{"compound": "sapphire (Al2O3)", "system": "Zr_Al center, total spin moment of 0 μB in the +1 charge state and 1 μB in the 0 charge state", "method": "r2SCAN + one-dimensional multiphonon theory with HSE06 coupling", "remark": "other routes probably dominate; depends on where the coupling is taken; such values missed their lab check badly, and real capture can be far faster", "direct multiphonon capture cross-section at 300 K (electron capture at charge +1) [cm²]": 4.6e-15}
{"compound": "Co", "space_group": "Fm-3m", "system": "Br_i center, FM, ground-state site, Br with 6 Co nearest neighbours, surrounding Co displaced from ideal positions", "method": "RPBE", "remark": "rough, from a coarse k-mesh", "relaxation volume [Å³]": 25.6}
{"compound": "pre-reactive complex for the oxidative addition reaction CuI + CH3CH2I → Cu(C2H5)I2 in the gas phase", "system": "calculated as a singlet", "method": "ωB97X-D3(BJ)", "C-I distance (bond that the reaction breaks) [Å]": 2.14, "C-I Mayer bond order (bond that the reaction breaks)": 0.99, "Cu-C distance (bond that the reaction forms) [Å]": 3.39, "Cu-C Mayer bond order (bond that the reaction forms)": 0.00, "Cu-I distance (bond that the reaction forms) [Å]": 2.47, "Cu-I Mayer bond order (bond that the reaction forms)": 0.62}
{"compound": "diamond cubic Si", "space_group": "Fd-3m", "system": "Au on Si's site next to interstitial Si, net spin 1 μB at charge 0 and 0 μB at charge -1, in a metastable form at charge -1", "method": "DFT-HSE06", "remark": "it has rearranged away from the named sites; one charge is never the lowest (negative U); such barriers missed their lab check, and real ones can be far lower", "classical capture barrier from the configuration-coordinate curves (electron capture at charge 0) [eV]": 0.00, "Marcus capture barrier (electron capture at charge 0) [eV]": 0.00}